Q: What does r2SCAN+rVV10 give for Sc-substituted Pbca HfO2 (antipolar orthorhombic), Sc/(all cations) = 6.25%, compensating O vacancy site fraction = 1.56% (epitaxially strained to the (001) plane of the polar phase at +3% biaxial strain, in its own lowest-energy orientation, single Hf30Sc2O63 SQS)?
A: The mean Bader charge of Sc is 2.12 e, the mean Bader charge of Hf is 2.73 e and the mean Bader charge of O is -1.37 e.